Computed values

PET-OMat-S (machine-learned potential) predicts that Ni substituting for Au in YPtAuIn (F-43m) (1 in 8) has a substitution energy E_sub of 0.69 eV.

r2SCAN+D3(BJ)+SOC gives the Ta3Mo (010) surface (P21/m) (6.9 Å thick layer) (remark: doubtful: it includes the strain energy of another functional's geometry) a surface energy γ of 3.21 J m-2.